Simulation summary

breakup of surface-bound TaNCl3 into surface-bound TaCl3 and N fragments on (10-11)-oriented, N-terminated epsilon-phase TaN by harmonic transition-state theory on rev-vdW-DF2 (remark: this method missed its lab check on barriers; the saddle is mainly another motion than the bond's breaking) => log10 of the forward rate constant in s⁻¹ (200 °C) -5.9, log10 of the forward rate constant in s⁻¹ (300 °C) -2.7, log10 of the forward rate constant in s⁻¹ (400 °C) -0.4, log10 of the backward rate constant in s⁻¹ (300 °C, per site at unit coverages) 5.0